Calculated properties

crystal	case	theory	remark	result
β-Si3N4(0001) substrate with reactive-site densities of 6.0 NH2/nm² and 6.0 NH/nm²	reaction N-SiH2(NEt2)* + NH2 → N-SiH2(NH2)* + NEt2 (ligand's substitution by a radical; following N-H* + SiH2(NEt2)2 → N-SiH2(NEt2)* + HNEt2; the grafted Si is bonded to one NH of the surface), 1.50 nm² slab cell	HSE06-D3(BJ)//r2SCAN+rVV10 with a CCSD(T) cluster correction	not checked against measurements	activation barrier (from the start of the path) 0.37 eV; transition-state energy (relative to the separated reactants) 0.09 eV; reverse barrier (from the adsorbed products) 0.81 eV; overall barrier (largest rise from any state to a later one, desorption included) 0.37 eV
α-SiO2 (quartz) (10-10) with 7.6 vicinal Si–OH per nm²	etch step (*O)Si(OH)3 + H2O(g) + H2O(g) → *OH + H2O(g) + Si(OH)4(g) (H2O breaking the last Si-O back bond, with a second H2O as the proton's relay; once the site has reacted with 2 H2O), periodic slab with a lateral area of 1.31 nm²	RPBE//r2SCAN+rVV10	r2SCAN+rVV10 missed its lab check on barriers; a higher saddle may lie on the way; other bonds change too	activation barrier (from the adsorbed state) 1.57 eV; transition-state energy (relative to the separated reactants) 0.96 eV; reverse barrier (from the adsorbed products) 1.30 eV
clean (111) surface of bixbyite In2O3	ligand transfer O* + SOBr2 → O-SOBr* + Br*, which hands Br to a top In atom (originally bonded to 5 O), lateral cell area of 1.78 nm²	HSE06-D3(BJ)//r2SCAN+rVV10	not checked against measurements; the barrier may be largely the molecule's release from another site	activation barrier (from the adsorbed state) 0.53 eV; transition-state energy (relative to the separated reactants) -0.62 eV; reverse barrier 1.32 eV
GaAs(110), outermost Ga atoms each bonded to one OH, outermost As atoms each bonded to one H	reaction O-H* + SiH3(NiPr2) → O-SiH3* + HNiPr2 (first ligand exchange), 1.35 nm² slab cell	RPBE//r2SCAN+rVV10	r2SCAN+rVV10 missed its lab check on barriers	activation barrier (from the adsorbed state) 0.87 eV; transition-state energy (relative to the separated reactants) 1.17 eV; reverse barrier (from the adsorbed products) 1.25 eV; overall barrier (largest rise from any state to a later one, desorption included) 1.17 eV
Si(100)-(2×1), with one H on each dimer atom	etch step F2(g) → F (on the site's neighbour Si) + F (on the site's own Si), with the surface's Si-Si parted (the first reaction of F2 near the Si-Si dimer bond of (*Si)2(*SiH)SiH; doped with As; As in place of a subsurface Si, two bonds from the site), 1.18 nm² cell	r2SCAN+rVV10	this method missed its lab check on barriers; another bond may react more easily; for very heavy doping, and the dopant's effect is uncertain by about 0.1 eV; no saddle was found	activation barrier (from the start of the path) 0.00 eV
(2×1) Si0.5Ge0.5(100) with one hydrogen atom chemisorbed on each atom of the surface dimers	etch step (*GeH)(*Si)2Si(OH) + H2O(g) → (*GeH)(*Si)Si(OH)2 + *SiH (H2O breaking the Si-Si back bond), scission of the 2.36 Å bond at the Si center initially coordinated by one O (1.66 Å), two Si (2.35, 2.36 Å) and one Ge (2.47 Å), 1.22 nm² cell	rev-vdW-DF2//r2SCAN+rVV10	r2SCAN+rVV10 missed its lab check on barriers; one random arrangement of the alloy	activation barrier (from the adsorbed state) 1.51 eV; transition-state energy (relative to the separated reactants) 1.05 eV; reverse barrier 1.44 eV
H-terminated Ge(111) (one H per surface Ge atom)	etch step (*Ge)GeF3 → *GeF + GeF2(g) (GeF2 leaving; once the site has reacted with 2 HF), periodic slab with a lateral area of 1.25 nm²	r2SCAN+rVV10	this method missed its lab check on barriers	activation barrier 1.12 eV; overall barrier (largest rise from any state to a later one, desorption included) 1.12 eV
HfSiO4 glass	reaction Si-O + CH3OH → Si-OCH3 + H-O of one molecule with one Si-O bond, at one Si–O–Hf linkage of 103° chosen for a low-energy product, scissile bond 1.59 Å, 4 O around the attacked Si, 1 Si and 1 Hf around the leaving O	r2SCAN+rVV10	barely checked against measurements; a learned potential made the glass; other bonds change too; probably about 0.2 eV too low, to judge by coupled cluster on molecules; the search is unsure in glasses with a metal; includes the molecule's move from another atom, where it may react more easily; leaves out any barrier to the bond's final parting	activation barrier (from the molecule's lowest state beside the bond) 0.57 eV
GaN(0001)-(2×2)-Ga_ad, clean surface	reaction AsH3(g) → AsH2* + H* (dissociative adsorption; AsH2 goes to the Ga rest atom and H to the Ga adatom) at an adatom and the nearest rest atom (bare Ga and bare Ga), 1.05 nm² slab cell	r2SCAN+rVV10	this method missed its lab check on barriers	activation barrier (from the adsorbed state) 0.56 eV; transition-state energy (relative to the separated reactants) -0.53 eV; reverse barrier 1.29 eV
InN(0001) with co-adsorbed H on surrounding sites	reaction GeH4(g) + NH2* → NH(GeH3)* + H2(g) (exchange with a surface group; the two bonds swap partners) at a surface In atom, H-covered to 0.75 monolayer, next to an H-covered In, 1.30 nm² periodic surface cell	RPBE//r2SCAN+rVV10	not checked against measurements; a lower path may exist; the saddle may be that of another motion; the surface rearranged as it relaxed	activation barrier (from an intermediate) 1.26 eV; transition-state energy (relative to the separated reactants) 0.98 eV; reverse barrier (from an intermediate) 0.96 eV
GeS2 glass	reaction S-S + H2O → S-OH + H-S of one molecule with one S-S bond, at the bond with the lowest TS energy found	r2SCAN on r2SCAN+rVV10 geometries	barely checked against measurements; a learned potential made the glass; probably about 0.2 eV too low, to judge by coupled cluster on molecules	activation barrier (from the molecule's lowest state beside the bond) 2.15 eV
bare monoclinic WO3(001)	etch step HF(g) → F (on 1 W) + H (on 1 O) (HF splitting its H-F bond, starting over W and O), 1.08 nm² cell	r2SCAN+rVV10	not checked against measurements	activation barrier (from the adsorbed state) 0.07 eV; transition-state energy (relative to the separated reactants) -0.79 eV; overall barrier (largest rise from any state to a later one) 0.07 eV